Simulation summary

HfI4 adsorbed on Cl-terminated Si(100)-(2×1) with one Cl per dimer atom, coverage 0.85 per nm², reacted: split into HfClI3 (with Cl from the surface, unbound) and I (on Si), 1 Hf-I bond opened by HSE06-D3//r²SCAN+rVV10 (remark: not checked against measurements; other products may be lower) -> reactive adsorption energy from the gas (negative if exothermic) -0.89 eV
acetylacetone (enol) adsorbed on amorphous SiO2 with 4.1 Si-CH3 per nm², coverage 0.69 per nm², reacted: C6H11O2 (with CH3 from the surface, on Si), 1 O-H bond opened and 1 C-C and 1 O-H bonds formed by ωB97M-V//r²SCAN+rVV10 (remark: not checked against measurements; one small patch, and a learned potential made the glass; other products may be lower) -> reactive adsorption energy from the gas (negative if exothermic) -1.68 eV
SiCl4 on unpassivated, bare Ru(0001), coverage 0.99 per nm², reacted: split into SiCl3 (on Ru) and Cl (on Ru), 1 Si-Cl bond opened by r²SCAN+rVV10 (remark: this method missed its lab check; other products may be lower) -> reactive adsorption energy from the gas (negative if exothermic) -3.33 eV
HCl-adsorbed hydroxylated m-HfO2 (-111) surface, 2.3 bridging and 2.3 terminal OH groups/nm², coverage 0.76 per nm², reacted: split into Cl (on Hf) and H (on O), 1 Cl-H bond opened by RPBE-D3//r²SCAN+rVV10 (remark: not checked against measurements; other products may be lower) -> reactive adsorption energy from the gas (negative if exothermic) -1.39 eV
butanal adsorbed on amorphous Si3N4 with 4.3 NH2 and 4.3 NH per nm², coverage 0.86 per nm², reacted: its O on 1 Si, 1 of its C on 1 N, inserted into a surface bond, and in the surface 1 Si-N bond opened by RPBE-D3//r²SCAN+rVV10 (remark: not checked against measurements; one small patch, and a learned potential made the glass; the surface is metastable, as it has a lower form; other products may be lower) -> reactive adsorption energy from the gas (negative if exothermic) -1.27 eV